Simulation summary

hexagonal Na3Sr3AsSb2 (space group P-62m, #189) was studied in DFT (LDA) (remark: without LO-TO splitting), where its highest optical phonon frequency at Γ equals 210 cm-1.